Computed values

According to RPBE on rescaled PBEsol geometries, the solute Pt on the (100) surface of Cu in Fm-3m (unreconstructed, with the step along [011], on the vicinal (9 -1 1) surface with terraces 11.4 Å wide, one Pt per 7.6 Å of step) (remark: the same calculation in r2SCAN+rVV10 missed its lab check) has a binding energy to the step (from its best terrace site to its best step site, positive if it gathers at steps) of 0.21 eV, a change in the step energy per length (on moving the Pt from the terrace to the step) of -27 meV/Å, a log10 of the ratio of its best step site's occupancy to its best terrace site's (dilute Boltzmann estimate at 25 °C) of 3.6, a log10 of the ratio of its best step site's occupancy to its best terrace site's (dilute Boltzmann estimate at 200 °C) of 2.3 and a log10 of the ratio of its best step site's occupancy to its best terrace site's (dilute Boltzmann estimate at 400 °C) of 1.6. According to DFT (PBEsol), Br atom adsorption on the (0001) surface of ruthenium in P6_3/mmc, #194 (unreconstructed, B-type step (close-packed, triangular microfacet) on the vicinal (01-19) surface, mean terrace width 10.5 Å, alternating A and B steps, one Br per 8.1 Å of step edge) (remark: the same calculation in r2SCAN+rVV10 missed its lab check) has a binding energy to the step (from its best terrace site to its best step site, positive if it gathers at steps) of 0.22 eV, a change in the step energy per length (on moving the Br from the terrace to the step) of -27 meV/Å, a log10 of the ratio of its best step site's occupancy to its best terrace site's (dilute Boltzmann estimate at 25 °C) of 3.7, a log10 of the ratio of its best step site's occupancy to its best terrace site's (dilute Boltzmann estimate at 200 °C) of 2.3 and a log10 of the ratio of its best step site's occupancy to its best terrace site's (dilute Boltzmann estimate at 400 °C) of 1.6. According to r²SCAN+rVV10 on rescaled PBEsol geometries, Cl atom adsorption on the (110) surface of nickel monoaluminide in Pm-3m, #221 (on unreconstructed stepped (5 4 -1) with 10.5 Å terraces and step edges parallel to [1-11], one Cl every 9.9 Å along the step direction) (remark: this method missed its lab check) has a binding energy to the step (from its best terrace site to its best step site, positive if it gathers at steps) of 0.68 eV, a change in the step energy per length (on moving the Cl from the terrace to the step) of -69 meV/Å, a log10 of the ratio of its best step site's occupancy to its best terrace site's (dilute Boltzmann estimate at 25 °C) of 11.5, a log10 of the ratio of its best step site's occupancy to its best terrace site's (dilute Boltzmann estimate at 200 °C) of 7.3 and a log10 of the ratio of its best step site's occupancy to its best terrace site's (dilute Boltzmann estimate at 400 °C) of 5.1. According to DFT (PBEsol), the In solute atom at the (111) surface of iridium in Fm-3m, #225 (unreconstructed vicinal (332) surface, close-packed B-type steps (triangular microfacet), terrace width 12.5 Å, one In atom per 8.1 Å of step length) (remark: the same calculation in r2SCAN+rVV10 missed its lab check) has a binding energy to the step (from its best terrace site to its best step site, positive if it gathers at steps) of 0.66 eV, a change in the step energy per length (on moving the In from the terrace to the step) of -81 meV/Å, a log10 of the ratio of its best step site's occupancy to its best terrace site's (dilute Boltzmann estimate at 25 °C) of 11.2, a log10 of the ratio of its best step site's occupancy to its best terrace site's (dilute Boltzmann estimate at 200 °C) of 7.0 and a log10 of the ratio of its best step site's occupancy to its best terrace site's (dilute Boltzmann estimate at 400 °C) of 5.0. According to DFT (PBEsol), C atom adsorption on the (111) surface of rhodium metal in Fm-3m, #225 (unreconstructed vicinal (332) surface, close-packed B-type steps (triangular microfacet), terrace width 12.3 Å, one C atom per 8.0 Å of step length) (remark: the same calculation in r2SCAN+rVV10 missed its lab check) has a binding energy to the step (from its best terrace site to its best step site, positive if it gathers at steps) of 0.35 eV, a change in the step energy per length (on moving the C from the terrace to the step) of -43 meV/Å, a log10 of the ratio of its best step site's occupancy to its best terrace site's (dilute Boltzmann estimate at 25 °C) of 5.9, a log10 of the ratio of its best step site's occupancy to its best terrace site's (dilute Boltzmann estimate at 200 °C) of 3.7 and a log10 of the ratio of its best step site's occupancy to its best terrace site's (dilute Boltzmann estimate at 400 °C) of 2.6. At the DFT (PBEsol) level, C atom adsorption on the (110) surface of ruthenium aluminide in Pm-3m, #221 (on unreconstructed stepped (5 4 -1) with 10.9 Å terraces and step edges parallel to [1-11], one C every 10.3 Å along the step direction) (remark: the same calculation in r2SCAN+rVV10 missed its lab check) shows a binding energy to the step (from its best terrace site to its best step site, positive if it gathers at steps) of 0.63 eV, a change in the step energy per length (on moving the C from the terrace to the step) of -61 meV/Å, a log10 of the ratio of its best step site's occupancy to its best terrace site's (dilute Boltzmann estimate at 25 °C) of 10.7, a log10 of the ratio of its best step site's occupancy to its best terrace site's (dilute Boltzmann estimate at 200 °C) of 6.7 and a log10 of the ratio of its best step site's occupancy to its best terrace site's (dilute Boltzmann estimate at 400 °C) of 4.7.